According to rev-vdW-DF2, the band of the twist of CH2 bonded to C and N (mixed with the wag of CH2 bonded to C and N; the higher in wavenumber of 2 such; one mode per cell) at the reacting site before the step O-H* + (O)2Hf(NEtMe)2* → (O)3Hf(NEtMe)* + HNEtMe (earlier: Hf(NEtMe)4 binds at O-H and loses NEtMe as HNEtMe, then the grafted group loses NEtMe as HNEtMe to another O-H) on amorphous SiO2 with 4.1 OH/nm² (1.5 nm² cell) (remark: such values missed their lab check in r2SCAN+rVV10; one small patch, and a learned potential made the glass) has a harmonic frequency of 1294 cm⁻¹.